First-principles data

Compound	Space group	Case	Functional	Remark	Result
cubic BaZrO3	Pm-3m, cubic	substitutional Ca impurity at the Ba site (Ca_Ba), 1/7 substitution	revTPSS	doubtful: it includes the strain energy of another functional's geometry	substitution energy 0.85 eV
ordered Ga0.8Al0.2Sb	I-4m2, tetragonal	neutral Sb-on-Al antisite (Sb_Al), supercell of 50 atoms	r2SCAN	-	average outward relaxation of the first-neighbor shell around the defect 0.256 Å; largest displacement of a host atom 0.257 Å